Simulation summary

| crystal | symmetry | theory | remark | energy of mixing from Nb4TaN5 and Nb4TaC5 in the Amm2 structure [meV/atom] |
|---|---|---|---|---|
| Nb4TaC2N3 | Pm | r²SCAN | doubtful: it includes the strain energy of another functional's geometry | -28.49 |